{"compound": "orthorhombic ordered CdS0.2Se0.4Te0.4", "space_group": "Imm2", "method": "PET-OMAD-S+D3(BJ) (machine-learned potential)", "remark": "without LO-TO splitting", "highest optical phonon frequency at Γ [cm⁻¹]": 264}
{"compound": "OsAl2", "space_group": "I4/mmm", "method": "PET-OMAD-S (machine-learned potential)", "remark": "without LO-TO splitting", "highest optical phonon frequency at Γ [cm⁻¹]": 447}
{"compound": "monoclinic Ag3Cu3Sn2", "space_group": "Pm", "method": "PET-OMAD-S (machine-learned potential)", "remark": "without LO-TO splitting", "highest optical phonon frequency at Γ [cm⁻¹]": 191}
{"compound": "Zr2In3Al3", "space_group": "P-4m2", "method": "PET-OMAD-S (machine-learned potential)", "remark": "without LO-TO splitting", "highest optical phonon frequency at Γ [cm⁻¹]": 259}